Simulation summary

* (10-10) face of GaN whose topmost Ga atoms each carry one NH2 and whose topmost N atoms each carry one H, band of the N-H stretch of weakly hydrogen-bonded NH bonded to three Ga (6 modes per cell), lateral cell size 1.0 nm²: DFT-PBEsol (remark: not checked against measurements) IR intensity per cell with the field normal to the surface 76 km/mol
* Σ3 [1-10] asymmetric tilt grain boundary with (552)/(112) boundary planes in fcc Al: DFT-PBEsol (remark: the same calculation in r2SCAN missed its lab check; sensitive to the k-points) specific grain boundary energy 0.198 J/m2
* amorphous In-Ga oxide (In:Ga = 1:2), H atom (neighbours Ga at 1.67 Å (which has 4 O), In at 2.04 Å (5 O); nearest O at 2.48 and 2.49 Å) at an O vacancy holding one H (charge 0; as H on metal; the missing O was bonded to 3 In and 1 Ga; nearest metals Ga at 1.8 Å, In at 2.2 Å, In at 2.4 Å, In at 2.8 Å and Ga at 3.0 Å): DFT-r2SCAN (remark: not checked against measurements; a learned potential made the glass; this form is never the stable one in HSE06) isotropic ¹H HFCC 26.8 MHz, ¹H HFCC (smallest-magnitude principal component) 24.6 MHz, ¹H HFCC (intermediate-magnitude principal component) 25.1 MHz, principal hyperfine parameter Aii of ¹H (largest in magnitude) 30.8 MHz
* amorphous 1:1:4 indium-gallium-zinc oxide, O atom (bonded to 1 In and 3 Zn; 2.83 Å from the defect) at an O vacancy holding two H (charge 0; as two H on metals; the missing O was bonded to 1 In and 3 Zn; nearest metals Zn at 1.9 Å, Zn at 2.1 Å, Zn at 2.3 Å, In at 2.6 Å and Zn at 3.1 Å): DFT-r2SCAN (remark: such values missed their lab check; a learned potential made the glass) ¹⁷O quadrupole coupling C_Q (eQV_zz/h) 3.10 MHz, asymmetry ηQ of the quadrupole coupling tensor 0.52
* wurtzite zinc monoxide, P dopant on an O site (PO): DD-RSH-CAM (remark: this charge state isn't settled) P–Zn nearest-neighbour bond length for charge -1 2.21 Å, P dopant offset from the lattice site at q = -1 0.05 Å
* Al(C2H5)2Cl* → Al(C2H5)Cl* + C2H5* on the Al-terminated γ-TiAl (110) surface: harmonic transition-state theory on rev-vdW-DF2 (remark: this method missed its lab check on barriers) log10 of the forward rate constant in s⁻¹ at 200 °C 11.9, log10 of the forward rate constant in s⁻¹ at 300 °C 12.1, log10 of the forward rate constant in s⁻¹ at 400 °C 12.1, log10 of the site-normalized backward rate constant in s⁻¹ at unit coverages, 300 °C 10.8, log10 of the reactive sticking probability at 300 °C 0.0
* clean Cu2O(111) surface, ordered monolayer of the alcohol C10H5F17O (R-OH → RO* + H*, R = 1H,1H,2H,2H-perfluorodecyl, H* on a surface anion): optB88-vdW on rev-vdW-DF2 geometries (remark: not checked against measurements; a non-stoichiometric surface may be more stable; a small difference, which magnifies errors; at one density or more, protons moved, so the layer isn't quite the equation's product; at one density or more, includes a rearrangement of the surface) differential reaction energy per molecule from 2.15 to 3.23 molecules/nm² (negative = favorable) -3.0 eV
* adsorbed Ni(CH2CHCH2)(CH2CHCH) on Si-terminated NiSi2(111): rev-vdW-DF2 sum of net atomic Bader charges over the adsorbate -1.86 e, ΔΦ_ads at an area of 1.15 nm² per adsorbate -0.64 eV, maximum harmonic vibrational wavenumber of the adsorbate 3091 1/cm
* osmium (No. 194), H–vacancy complex, H coordinated by 3 Os: DFT-r2SCAN Bader charge on H -0.13 e, H Bader volume 3.7 Å3
* amorphous 5:1:3 indium-gallium-zinc oxide, O atom (bonded to 2 In and 1 Ga at 1.83 to 2.21 Å), no defects, quench #3: HSE06 on r2SCAN geometries (remark: such values missed their lab check; a learned potential made the glass) ¹⁷O quadrupole coupling C_Q (eQV_zz/h) 2.68 MHz
* the reaction Mo((CH3)3CN)2(N(CH3)2)2* → Mo((CH3)3CN)(N(CH3)2)2* + (CH3)3CN* on Mo(110) precovered with 9.1 O per nm², 1.75 nm² cell: RPBE//rev-vdW-DF2 (remark: the clean surface's cell may differ in width) ΔEa,app (covered − clean), with gas-phase reference states 2.39 eV
* polar orthorhombic (Pca21) Hf0.5Zr0.5O2 with Zn on 3.12% of the cation sites and compensating vacancies on 1.56% of the O sites, (001) film at 0% biaxial strain, one quasi-random Zr16Hf15ZnO63 cell, single domain, axis 1 the long one and 3 along the polarization as counted from fluorite: DFT-r2SCAN (remark: not checked against measurements) C11 347 GPa, C22 384 GPa, C33 387 GPa, C23 127 GPa, C13 104 GPa, C12 132 GPa
* gaseous tris(diethylamido)aluminium (Al(NEt2)3), C atom (bonded to 2 H, N and C; one of 6 alike), molecule in vacuo: r2SCAN+rVV10 smallest bond length d(C–H) 1.09 Å, length of the longest carbon–hydrogen bond 1.10 Å, length of the C–N bond 1.46 Å, bonded C–C distance 1.53 Å
* splitting of Ta(CH3)F4* into TaF4* and CH3* on the Al3Ta(110) surface with aluminum as the outermost layer: r2SCAN+rVV10//rev-vdW-DF2 (remark: this method puts whole depositions too far uphill) reaction energy E_rxn, non-interacting separate adsorbates 0.05 eV
* zinc blende gallium monoarsenide, Si-O pair (SiAs–OAs), charge 0, atom: O with 3 Ga at 2.02 Å, part of the defect: r2SCAN ΔSCF (remark: such values missed their lab check; one k-point can split like atoms by about 0.3 eV) O 1s core-level shift with respect to O_As in the +1 charge state -0.20 eV, initial-state term of ΔEB(O 1s) (reference: O on the As site, defect charge +1) -0.21 eV, O 1s XPS shift due to final-state effects (referenced to oxygen substituting for arsenic in the +1 charge state) 0.01 eV
* an extra Ru atom in amorphous Cu50Ta50, relaxed from the largest voids, mean over sites: DFT-r2SCAN (remark: this method missed its lab check; a learned potential made the glass; other atoms move most in some hops; single hops understate the barrier to diffusion) min Em (single hop) 1.07 eV
* amorphous WO3 with 4.1 OH per nm² (a model of tungsten's native oxide), reaction MoF6 → MoF5* + F*, 1.46 nm² cell, gas at 10 Pa: transition-state theory on rev-vdW-DF2//r2SCAN+rVV10 (remark: this method missed its lab check on sticking probabilities; from a constrained structure, not a true saddle; one patch of a glass that a learned potential made; the product can fall back, so it assumes a further step that takes 1 s; with estimated vibrations) log10(r_net / s⁻¹) per site at 150 °C, competing reactions neglected -4.5, log10(r_net / s⁻¹) per site at 250 °C, competing reactions neglected -6.1, log10(r_net / s⁻¹) per site at 350 °C, competing reactions neglected -7.2, log10(r_net / s⁻¹) per site at 450 °C, competing reactions neglected -7.9
* zinc blende indium monophosphide, Mg dopant on an In site (MgIn), charge -1, atom: P with 1 Mg at 2.51 Å and 3 In at 2.53 Å, 2.5 Å from the defect: DFT-r2SCAN ground-state Bader charge of P -1.05 e, Δq_Bader(P) relative to the pristine bulk -0.23 e
* interstitial In in a-C:H (36 at.% H), charge state +1, averaged over cells: DFT-r2SCAN (remark: not checked against measurements; the glass is a bond-switching model) diffusion barrier for 10 Å of travel starting at the global-minimum site 1.74 eV
* amorphous SiN:H containing 20 at.% hydrogen (modeled as Si44N62H26), reaction Si-N + H2O → Si-OH + H-N of one molecule with one Si-N bond, one scissile bond of 1.74 Å picked for a low-energy TS, attacked Si centre bearing 4 N, departing N bearing 1 H and 2 Si at 115° and 124° to the scissile bond: r2SCAN on r2SCAN+rVV10 geometries (remark: the same calculation in r2SCAN+rVV10 missed its lab check on reaction energies; the glass is a bond-switching model; the attacked bond doesn't fully break) energy of reaction from the separated gas molecule and glass, negative when energetically favored -0.68 eV
* a-In-Zn-O (cation ratio In:Zn = 1:1), O atom (bonded to 1 In and 2 Zn; 3.22 Å from the defect) at an O vacancy (charge 0; the missing O was bonded to 2 In and 1 Zn; nearest metals In at 1.7 Å, Zn at 2.0 Å, In at 2.2 Å, In at 3.1 Å and Zn at 3.8 Å): LAK on r2SCAN geometries (remark: such values missed their lab check; a learned potential made the glass) ¹⁷O quadrupole coupling C_Q (eQV_zz/h) 3.93 MHz
* H-terminated Si(110) (apart from the reaction site), band of the Si-H stretch of SiH2 bonded to C and Si (2 modes per cell) at the reacting site after the step SiH3CH3(g) → SiH2CH3* + H* (at two bonded surface atoms (bare Si and bare Si)), lateral cell size 1.3 nm²: r2SCAN+rVV10 (remark: the product may have lower forms) mean harmonic wavenumber weighted by IR intensity 2206 1/cm, 0→1 transition wavenumber (Morse oscillator estimate) 2128 1/cm, harmonic vibrational frequency upon H-to-D isotopic substitution 1586 1/cm
* N on O's site near the interface of amorphous Al2O3 on bixbyite In2O3(001), 2.5 Å into the bixbyite In2O3 from interface 1: DFT-HSE06 (remark: one site in one model; this method missed its lab check) +3/0 transition level above the VBM of bixbyite In2O3 1.57 eV, 0/-1 transition level above the VBM of bixbyite In2O3 1.86 eV
* transition state in the aqueous oxidation of the Ge-Si bond of GeH2(SiH3)-SiH3 (a cluster model of SiGe) by ClO⁻, 3 further explicit waters, etchant at 1 mol/L, one-step oxidation; at this point: Ge-O forms, Si-O forms, Ge-Si breaks and O-Cl breaks: B3LYP-D4/C-PCM Ge–Si distance to the leaving group 2.484 Å, imaginary-mode frequency νi (magnitude) 316 1/cm, incipient Ge–O bond length 2.743 Å, angle between the incoming and leaving groups at the reaction center 41 °